Computed values

## K2BaSiSe4 (I-42m)
HSEsol results
theoretical electronic band gap: 3.0 eV

## NaLiZnO2 (P3m1)
HSE06 results
theoretical electronic band gap: 3.4 eV

## AgBC4N4 (P-43m), [001] axis strained by +1.6%, remaining dimensions unchanged
LDA results
theoretical electronic band gap: 4.4 eV

## V3Se2Te4 (P3m1)
HSE06+D3(BJ) results
theoretical electronic band gap: 0.0 eV

## AuAgCl6 (P312), +0.75% (0001) biaxial strain
PBEsol0 results
remark: doubtful
theoretical electronic band gap: 1.8 eV

## TaPtTe5 (Cmcm), -3% (010) biaxial strain
LDA results
theoretical electronic band gap: 0.0 eV

## Cd5HgS5Te (P3m1), under an applied pressure of 4 GPa
MS0 results
theoretical electronic band gap: 0.0 eV

## ScGa3Al3N7 (Cm), uniaxial [010] strain of -4.5%
HSE06 results
theoretical electronic band gap: 3.8 eV

## Ag5Te2Se (C2/c), +2.4% (001) biaxial strain
PBEsol results
theoretical electronic band gap: 0.0 eV

## tetragonal CaTiO3 (I4/mcm), uniaxial [110] strain of -0.75%
CAM-B3LYP results
theoretical electronic band gap: 6.9 eV
expt.: unstrained CaTiO3 (Pnma): band gap 3.4 eV

## LuPb (I41/amd)
LDA (VWN) results
theoretical electronic band gap: 0.0 eV

## MoZrCSi (R3m), under an applied pressure of 3 GPa
vdW-DF results
theoretical electronic band gap: 0.0 eV

## Lu5Se4S (I4/mmm), -2% (001) biaxial strain
r2SCAN results
theoretical electronic band gap: 0.0 eV

## Hf4BP3 (Pm-3m)
revTPSS results
theoretical electronic band gap: 0.0 eV

## SiTe (C2)
HSE06+D3 results
theoretical electronic band gap: 0.9 eV
expt.: SiTe (amorphous): optical gap 1.24 eV (mobility edge to mobility edge transition, pump-probe reflectivity)

## Au5Ag4Bi (P3m1)
LDA results
theoretical electronic band gap: 0.0 eV

## Nb2Ga3 (Cmcm), lattice parameters set to Hf2Ga3 values
r2SCAN results
theoretical electronic band gap: 0.0 eV

## SiGeSb2Se6 (R3)
revPBE0 results
theoretical electronic band gap: 1.6 eV

## WSnS3Se (Pm)
EV93 results
theoretical electronic band gap: 0.0 eV

## Nb2RuTi3 (P63/mmc)
LDA results
theoretical electronic band gap: 0.0 eV

## BaMg2Si2O7 (C2/c), +4.5% (001) biaxial strain
LDA results
theoretical electronic band gap: 4.2 eV

## In2Ga3As4Sb (R3m), lattice parameters set to In2Ga3P4Sb values
PBEsol results
theoretical electronic band gap: 0.0 eV

## W2MoSiC4 (P3m1), P3m1 ordered phase, 20% dissimilar pairs
HSE06 results
theoretical electronic band gap: 0.0 eV

## Ag2ZnSiSe2Te2 (C2)
HSE06 results
theoretical electronic band gap: 1.2 eV